DFT results

We ran r²SCAN on tetragonal ordered Ba0.5Ca0.5AgTeF [P4mm, no. 99] and found that its average volume per atom is 23 Å³/atom.